DFT results

* Zr4Co in Ibam: PET-OMat-S (machine-learned potential) cell volume per atom 21 Å^3/atom
* Mg4LaIr2 in P42/mnm, (100) face, 8.4 Å thick: r²SCAN+rVV10 N(E) within ~0.2 eV of EF 0.359 states/eV per atom